Calculated properties

formula	space group	case	theory	remark	result
Y2Mg3Ge2	#2	-	r2SCAN	-	lattice constant a 4.253 angstrom; b lattice parameter 5.717 angstrom; unit-cell parameter c 7.084 angstrom; mass density 4.151 g/cc; avg. NN distance r_NN 2.777 angstrom; nearest-neighbor distance averaged over Ge atoms 2.562 angstrom
CoGa2Al6	Immm	-	r2SCAN	-	computed band gap 0.0 eV
HfCrAl6	#123	neutral Cr-on-Hf antisite, 32 atoms per supercell	r2SCAN	-	near-Fermi-level density of states (DOS, window half-width ≈ 0.4 eV) 0.349 states/eV per atom; spin polarization near the Fermi level -12.45 %; total magnetic moment per cell 11.28 Bohr magnetons; largest single-site spin moment (m_max) 2.844 Bohr magnetons
BaZn2AlSn	#107	-	HSE06	-	near-Fermi-level density of states (DOS, window half-width ≈ 0.4 eV) 0.283 states/eV per atom
PuBr3-type NdBr3	-	-	HSE03	doubtful: the cells may be in different spin or electronic states, so their differences needn't come from the stated change	computed band gap 2.6 eV
Rb2OsO4	#121	-	OFR2	-	m_e* 3.09 m₀
Rb2KCu3As2	#166	-	PET-OMAD-S (machine-learned potential)	-	elastic stiffness c44 7.52 GPa; Poisson's ratio (Voigt–Reuss–Hill average) 0.372; longitudinal wave speed c_L in a polycrystal 2.653 km s⁻¹; S-wave velocity of the polycrystalline material 1.196 km s⁻¹; θ_D from the mean sound velocity 135.9 K
Mn4Co3Ni	#139	(100) face, film thickness 4.0 Å	PBEsol	doubtful	spin polarization near the Fermi level 45.58 %